DFT results

LaTiAlGe2 in I-4m2, neutral Al-on-La antisite, 25-atom cell, from the pure elements; r2SCAN+SOC (remark: doubtful: it includes the strain energy of another functional's geometry); ΔEf: 4.01 eV
Sn2NiSrGe in I4mm; r²SCAN; DOS near EF (about ±0.4 eV): 0.310 states/eV per atom